r2SCAN molecular dynamics run on BN (boron nitride) (space group No. 216), B recoil, bonded to 4 N, 184-atom cell at 0 K, kicked along [-1 0.15 0.55], 46° from pointing at a bonded neighbour, on a line that passes 0.7 Å from the N atom 2.9 Å ahead (remark: not checked against measurements; from the kinematics of one head-on collision with a free atom) finished: threshold Xe ion energy for any lasting displacement damage = 331 eV, threshold electron energy for any lasting knock-on damage = 343 keV